Calculated properties

crystal, system, functional, remark, reaction energy with each species adsorbed separately [eV]
reaction CH3C(CH2)C(CH2)(CH3)O* → dmbd* + O* on Ru(0001), "dmbd: 2,3-dimethylbutadiene", RPBE//rev-vdW-DF2, not checked against measurements, -1.16
ring opening of adsorbed cyclo[BBB] to adsorbed BBB on Mo(110), -, RPBE//rev-vdW-DF2, not checked against measurements, -0.91